Sn7S2SeTe4 (R3m) | SevenNet-l3i5 (machine-learned potential) | formation energy -0.34 eV/atom
Mg₂CdZn₂O₅ (No. 119) | PBEsol | formation energy -1.87 eV/atom
potassium metaaluminate (No. 194) | RPA@r²SCAN | formation energy -2.69 eV/atom; vs expt.: KAlO2 (Pbca): formation enthalpy = -1141 kJ/mol (298 K)
TiTaCo₃Ag (No. 160) | PET-OMat-S (machine-learned potential) | formation energy 0.06 eV/atom
H₂Ca₂O₃ (No. 164) | rev-vdW-DF2 | formation energy -2.32 eV/atom
SrCoHgGa₂ (No. 123) | rSCAN (remark: doubtful: it includes the strain energy of another functional's geometry) | formation energy -0.26 eV/atom
Zn2PbS3 (P-3m1) | RPA@r²SCAN | formation energy -0.72 eV/atom
Mg₂Sc₂Ti (No. 139) | OFR2 | formation energy -0.01 eV/atom
Y₃Rh₂Pt (No. 123) | MS-PBEl | formation energy -0.95 eV/atom
La₄Pd₃Li (No. 25) | PET-OMAD-S (machine-learned potential) | formation energy -0.60 eV/atom
TaNi (No. 62) | LDA (remark: doubtful: it includes the strain energy of another functional's geometry) | formation energy -0.19 eV/atom
CrRu₃ (No. 221) | RPA@PBEsol (remark: doubtful: it includes the strain energy of another functional's geometry) | formation energy 0.09 eV/atom
C16H12N8O2 (P-1) | r²SCAN+D3(BJ) | formation energy -0.04 eV/atom
ScInGaAlSe₆ (No. 146) | MS1 | formation energy -0.83 eV/atom
VNi₂S₆ (No. 12) | rVV10 | formation energy -0.52 eV/atom
Mg₂ScWO₆ (No. 146) | r2SCAN | formation energy -2.89 eV/atom
hexagonal Mg₂Ni (No. 180) | r2SCAN | formation energy -0.14 eV/atom; vs expt.: formation enthalpy = -51.9 kJ/mol
TiSn2Pt2S10 (P3m1) | r²SCAN+rVV10 | formation energy -0.74 eV/atom
TiFe₂Ga (No. 123) | MACE-MPA-0 (machine-learned potential) | formation energy -0.30 eV/atom
Zr₅Se₈Te₂ (No. 156) | HSE06 (remark: doubtful: it includes the strain energy of another functional's geometry) | formation energy -1.45 eV/atom
Ta₉Nb₂ (No. 12) | PET-OMAD-S (machine-learned potential) | formation energy 0.00 eV/atom
W₄ReMo₃Sn₄ (No. 38) | PBEsol | formation energy 0.02 eV/atom
Cu6SnMoS8 (F-43m) | MACE-MPA-0 (machine-learned potential) | formation energy -0.39 eV/atom
Sc2Ti2BiSb (I4mm) | HSE06 | formation energy -0.64 eV/atom
Cd₄SSe₂Te (No. 160) | r2SCAN | formation energy -0.69 eV/atom
KCuGaF₆ (No. 5) | PBEsol | formation energy -2.32 eV/atom
TiTa₄Cr₅ (No. 123) | vdW-DF2 (remark: doubtful: it includes the strain energy of another functional's geometry) | formation energy 0.05 eV/atom
ScGe₂InTe₅ (No. 156) | rev-vdW-DF2 | formation energy -0.43 eV/atom
Hf₄Ru₂NiGa (No. 166) | SevenNet-0 (machine-learned potential) | formation energy -0.60 eV/atom
TiMoHfO₉ (No. 99) | HSE06 (remark: doubtful: it relaxed to a cell whose proportions differ from the given one's by over 8%) | formation energy -1.77 eV/atom
MgZr₃Ir₂NiIn₂ (No. 38) | LDA | formation energy -0.60 eV/atom
WTa₃Te₈ (No. 187) | rev-vdW-DF2 | formation energy -0.24 eV/atom